PdNiSi2 (Pmn21) by PBEsol → lowest q = 0 optical phonon frequency ν_opt (minus sign if imaginary) 109.7 cm-1
SnSi7 (P3m1, no. 156), neutral tin vacancy, supercell of 32 atoms, under tin-rich conditions by PBE (remark: doubtful: it includes the strain energy of another functional's geometry) → E_f 1.42 eV
PtPdRu2Si4 (Pm, no. 6), zinc dopant on a ruthenium site (site 2 of 2), 25% Zn doping by PBE → a 5.477 Å, b-axis length 3.506 Å, c-axis lattice parameter 6.175 Å, average bond length at the dopant site (6 nearest neighbors) 2.652 Å, change in cell volume per atom 3.918 %
GaAlSb2(11-20) slab (R3m, no. 160), 4.3-Å-thick slab by PBE+D3(BJ) (remark: doubtful: it includes the strain energy of another functional's geometry) → surface energy γ 0.63 J/m^2